Computed values

| compound | space group | system | functional | remark | result |
|---|---|---|---|---|---|
| amorphous Si3N4 with 4.3 F and 4.3 NH per nm² | - | reaction N-H* + Hf(NMe2)4 → N-Hf(NMe2)3* + HNMe2 (Hf(NMe2)4 = tetrakis(dimethylamido)hafnium), 1.16 nm² cell, gas at 10 Pa | transition-state theory on ωB97M-V//r²SCAN+rVV10 | not checked against measurements; its edge-sharing tetrahedra may be unusually reactive; one patch of a glass that a learned potential made; the slab has a lower form; with estimated vibrations | kB T² d ln k_des/dT for the gaseous product at 250 °C 0.97 eV; log10 of the rate coefficient for desorption of the gaseous product in s⁻¹ at 250 °C 8.2 |
| bare W(110) | - | reaction Mo(CO)6 → Mo(CO)5* + CO* at a full inhibitor layer of pyridine (bound by pyridine → C5H4N* + ½ H2; 4.7 per nm²), less one molecule per cell,, 1.48 nm² cell | r²SCAN+rVV10 | not checked against measurements; other bonds change too; the inhibitors move aside, over an unknown barrier | energy of the adsorbed products relative to the separated reactants -2.28 eV |
| dissociative electron ionization of gaseous (CF3)2CHOH to OH, rearranged CF3CHCF3⁺ and 2e⁻ | - | parent molecule: hexafluoroisopropanol | CCSD(T)//ωB97X-D3(BJ) | - | minimum energy thermochemically required for the reaction at 0 K 13.48 eV |
| gas-phase ion-pair formation e⁻ + GaCl2(SMe) → GaCl2⁻ + SMe⁺ + e⁻ | - | - | r²SCAN-D4//ωB97X-D3(BJ) | not checked against measurements | minimum energy thermochemically required for the reaction at 0 K 9.29 eV |
| polar orthorhombic (Pca21) Hf0.5Zr0.5O2 with Mg on 6.25% of the cation sites and compensating vacancies on 3.12% of the O sites | - | (001) film at 0% biaxial strain, one quasi-random Hf15Zr15Mg2O62 cell | r²SCAN+rVV10 | - | unit-cell volume per cation site 33.43 Å³; mean polar displacement of the anions from their fluorite sites 0.242 Å; σin-plane, mean (+ tensile, − compressive) 0.1 GPa |
| slab model of the monoclinic Hf0.5Zr0.5O2 (-101) surface (P21/c, free-standing, 8 cation layers) | - | alternating Hf/Zr layers, 3 substitution(s) of 2 F for one O per 35 Å² cell on each side | one-shot HSE06 on r²SCAN+rVV10 orbitals and geometries | this method missed its lab check; the k-mesh can miss a band edge | ionization energy from the bulk VBM averaged over both surfaces 9.16 eV |
| bcc Mo(110) / C2/m Al8Mo3(010) junction | - | bottom layer named first, 26:2 surface-cell coincidence, residual strain ≤ 1.5%, close-packed rows at 16° to those of the preceding crystal | r²SCAN | an idealized interface | Mo–Al8Mo3 interlayer spacing (Mo bottom, Al8Mo3 top) 2.28 Å; nearest-neighbor Mo-Al separation between the lower Mo and the upper Al8Mo3 2.53 Å; shortest Mo-Mo distance (between the lower Mo and the upper Al8Mo3) 2.52 Å |
| ZrO2:Gd,Nb (12.5 and 12.5 cat%, respectively) in the monoclinic P21/c phase | - | zero pressure, one Zr24Gd4Nb4O64 SQS | r²SCAN+rVV10 | not checked against measurements | one third of the trace of the optical dielectric tensor 5.03 |
| bilayer of α-In2Se3-type Ga2Se3 (fourfold side up) on α-In2Se3-type Ga2Se3 (fourfold side down) sliding from AbBcA BaCcB to AbBcA CbAaC stacking | - | stacking listed bottom to top, anions in uppercase | optB86b-vdW | the same calculation in r2SCAN+rVV10 missed its lab check; sensitive to the choice of valence shells | width of a shear stacking boundary according to the Frenkel-Kontorova model 3.52 nm |
| Ru | P6_3/mmc | free-standing (0001) slab, 1.07 nm thick,, slab of 5 atomic layers, ordered F adlayer (7.9 atoms/nm²) on the top surface, 300 K, transport along [11-20] | PBEsol on rescaled r²SCAN geometries | not checked against measurements | width-normalized ballistic conductance 19.5 G₀/nm; conductance per unit cross-section in the ballistic limit 1.43 ×10¹⁵ S/m²; area-normalized ballistic conductance relative to bulk 0.969; fraction of bulk conductivity at the same constant scattering time 0.716; fraction of the adsorbate-free film's ballistic conductance along the same lattice direction 0.788 |
| gas-phase reaction MoF3 → MoF2 + F | - | - | a collision-limit estimate on ωB97M-V//PBE0-D3(BJ) | not checked against measurements | log10(k∞,max/s⁻¹) at 200 °C -41.1; log10(k∞,max/s⁻¹) at 300 °C -31.0; log10(k∞,max/s⁻¹) at 400 °C -23.8 |
| C2H2(ads) → CHC(ads) + H(ads) on CoSi(100) with mixed Co/Si termination | - | - | r²SCAN+rVV10//rev-vdW-DF2 | not checked against measurements; the slab's lower magnetic state isn't used | ΔE of reaction with adsorbates at infinite separation 0.57 eV |
| Os | P6_3/mmc | free-standing (0001) slab, 0.65 nm thick,, 3 monolayers, 300 K, transport along [11-20] | RPBE on rescaled r²SCAN geometries | not checked against measurements | width-normalized ballistic conductance 12.4 G₀/nm; conductance per unit cross-section in the ballistic limit 1.46 ×10¹⁵ S/m²; area-normalized ballistic conductance relative to bulk 1.25; fraction of bulk conductivity at the same constant scattering time 1.08 |
| TiO2 with a rutile-type crystal structure | - | (111) film at 50% of the full misfit strain on RhO2, space group C2/m | DFT-LDA | not checked against measurements; its symmetry isn't settled | strain energy E_strain relative to the zero-stress cell 7.8 meV per formula unit; average in-plane stress σ_avg (> 0 for tension) -2.6 GPa; εin-plane imposed through the basal lattice constant (tensile strain positive) -1.35 %; in-plane strain εc imposed through lattice constant c (tensile > 0) 2.43 % |
| WCoP | Pnma | r²SCAN meta-GGA geometry, axes labelled c, a, b from longest to shortest | PBEsol + Boltzmann transport with a constant relaxation time | the same calculation in r2SCAN missed its lab check on Hall coefficients for a constant mean free path; the mean Hall coefficient's sign depends on the scattering that is assumed; so anisotropic that a polycrystal's value can lie far from the mean | ordinary RH at 295 K (H ∥ a, low-field limit, negative if electron-like) 4.07 ×10⁻¹⁰ m³/C; ordinary Hall coefficient R0 at 295 K in a weak field parallel to b (negative for electron-like carriers) -1.17 ×10⁻¹⁰ m³/C; normal Hall coefficient at 295 K in a weak magnetic field parallel to c (negative for n-type conduction) 1.22 ×10⁻¹⁰ m³/C; direction-averaged initial slope dρ_H/dB of the ordinary Hall resistivity at 295 K (negative if electron-like) 1.38 ×10⁻¹⁰ m³/C |
| BAs | F-43m | in shear on (111) along [-1-12], other stresses relaxed | HSE06 on r²SCAN geometries | on a coarse k-mesh that may miss the band edges | band-gap energy at the highest point of the r2SCAN stress–strain curve 0.00 eV |
| (100) surface of HfF4 | - | ligand transfer F* + HCl → Cl* + HF, which hands Cl to a top Hf atom (originally bonded to 6 F), surface area of 1.52 nm² per cell | ωB97M-V//r²SCAN+rVV10 | r2SCAN+rVV10 missed its lab check on barriers | E(TS) − E(adsorbed state) 0.67 eV; transition state energy with respect to the separated reactants 0.01 eV; energy barrier of the back reaction from the adsorbed products 0.28 eV; overall barrier including desorption (largest rise from any state to a later one) 0.88 eV |
| electron-impact fragmentation of As(O)H gas into the cation AsO⁺ and the atomic anion H⁻ | - | - | B2GP-PLYP-D3(BJ)//ωB97X-D3(BJ) | not checked against measurements | minimum energy thermochemically required for the reaction at 0 K 10.13 eV |
| hydroxylated monoclinic ZrO2(-111), with 4.5 bridging OH per nm² | - | surface O atom (bonded to 3 Zr, and to Zr of the adsorbate; 1.0 Å below the adsorbate-free surface's top heavy atom) beside the adsorbed product of the step O-Zr(NEtMe)3* + H2O → O-Zr(NEtMe)2(OH)* + HNEtMe (earlier: Zr(NEtMe)4 binds at O-H and loses NEtMe as HNEtMe), coverage 0.75 per nm² | r²SCAN+rVV10 | the product may have lower forms | smallest bonded O–Zr distance 2.20 Å; longest O–Zr bond 2.30 Å; distance from surface O to the bonded Zr atom of the adsorbate 2.20 Å |
| N_O in amorphous In-Ga oxide (In:Ga = 1:2) | - | O site, host d(O–Ga) = 1.93, 1.95, 1.97 Å and d(O–In) = 2.15 Å, EF = E_CBM, μ = ½E(N2) and ½E(O2) | HSE | a learned potential made the glass; not checked against measurements, and a related check on crystals missed; one site in one model; may include the glass's own relaxation | E_form, charge state -1 3.98 eV |
| InGaZnO4 | P2/m | vacancy on the Zn sublattice, ordered-cation model, N↑ − N↓ equivalent to 0 μB at q = 0 and 1 μB at q = -1, q = 0 not in its lowest-energy configuration but a metastable one | r²SCAN | one charge is never the lowest (negative U); may be a broken-symmetry spin state; this method missed its lab check | (0/-) thermodynamic transition level above the valence band edge 0.07 eV; (0/-) thermodynamic transition level below the conduction band edge 1.72 eV |
| the aqueous equilibrium [SiO(OH)3]⁻ + C6H8O7 ⇌ [Si(C6H6O7)(OH)3]⁻ + H2O | - | ligand, in any protonation state: citrate | ωB97M-V/SMD//B3LYP-D4 with 12 explicit outer waters plus a DLPNO-CCSD(T) correction found without them | not checked against measurements, and ωB97M-V/SMD's mean absolute error on binding constants is 1.8 log units | decadic logarithm of Keq at 25 °C 3.9 |
| potassium–silver neutral-atom pair in isolation | - | b = 0 trajectory on the lowest electronic state found, as a function of relative translational energy | scalar-relativistic CCSD(T) | not checked against measurements | closest-approach distance at 1 eV 2.044 Å; closest-approach distance at 3 eV 1.878 Å; closest-approach distance at 10 eV 1.615 Å; closest-approach distance at 30 eV 1.349 Å; closest-approach distance at 100 eV 1.053 Å; closest-approach distance at 300 eV 0.814 Å |
| the reaction AlHI* → AlI* + H* on Al-terminated Al3Ta(110) | - | - | RPBE//rev-vdW-DF2 | this method puts whole depositions too far uphill; the surface itself rearranges | ΔE of reaction with adsorbates at infinite separation 0.62 eV |
| α-Al2O3 | R-3c | Ge on Al's site | r²SCAN with HSE06 band edges | this method missed its lab check | highest thermodynamically stable charge state 1 e |
| gas-phase dissociative electron attachment e⁻ + As(tBu)Cl2 → As(tBu)Cl⁻ + Cl | - | - | r²SCAN-D4//ωB97X-D3(BJ) | not checked against measurements | minimum energy thermochemically required for the reaction at 0 K 2.09 eV |
| clean silicon (100) surface with p(2×2) dimer buckling | - | band of the umbrella of CH3 bonded to Si (3 modes per cell) at the reacting site after the step SiMe3(NMe2) → SiMe3* + NMe2*, in-plane cell area of 1.2 nm² | GGA-PBEsol | the product may have lower forms | intensity-weighted centroid of the harmonic frequencies 1190 cm^-1 |
| amorphous In-Ga-Zn-O (In:Ga:Zn = 5:1:3) | - | O atom (bonded to 2 In, 1 Ga and 1 Zn; 3.04 Å from the defect) at an O vacancy holding one H (charge +1; as H on metal; the missing O was bonded to 2 In and 2 Zn; nearest metals Zn at 1.7 Å, In at 2.5 Å, In at 2.7 Å, Zn at 2.8 Å and Ga at 3.1 Å) | LAK on r²SCAN geometries | such values missed their lab check; a learned potential made the glass; includes a lasting rearrangement of the glass | oxygen-17 quadrupolar coupling C_Q -3.20 MHz |
| Σ3 (11-1)/(-1-15)[1-10] asymmetric tilt grain boundary in L12 Al3Sc | - | - | GGA-PBEsol | not checked against measurements | σGB (grain boundary energy) 0.824 J m-2 |
| amorphous In-Ga-Zn-O (In:Ga:Zn = 1:2:1) | - | O atom (bonded to 2 In and 1 Ga; 2.40 Å from the defect) at an O vacancy (charge 0; the missing O was bonded to 3 Ga; nearest metals Ga at 1.6 Å, Ga at 1.8 Å, Ga at 2.4 Å, Zn at 2.7 Å and Ga at 3.5 Å) | r²SCAN | such values missed their lab check; a learned potential made the glass | oxygen-17 quadrupolar coupling C_Q 4.89 MHz; asymmetry parameter η of the electric field gradient tensor 0.77 |
| amorphous In-Ga-Zn-O (In:Ga:Zn = 3:1:2) | - | O atom (neighbours In at 2.05 Å (which has 5 O), In at 2.08 Å (5 O), In at 2.20 Å (6 O); 2.98 Å from the defect) at an O vacancy (charge +2; the missing O was bonded to 1 In, 1 Ga and 2 Zn; nearest metals Zn at 2.0 Å, Zn at 2.3 Å, In at 2.6 Å, Ga at 2.6 Å and In at 3.3 Å) | r²SCAN | not checked against measurements; a learned potential made the glass; without the cell's charged background, about 0.2 eV higher per unit of positive charge; with the core hole its sign may differ | initial-state chemical shift of the O 1s binding energy from its mean in the defect-free film -0.25 eV; initial-state chemical shift of the O 1s XPS binding energy from the same atom's defect-free value 0.45 eV |
| Σ13 (320)[001] symmetric tilt grain boundary in diamond-cubic Ge | - | - | r²SCAN | not checked against measurements | σGB (grain boundary energy) 0.548 J m-2; grain-boundary free volume per unit area 0.02 Å |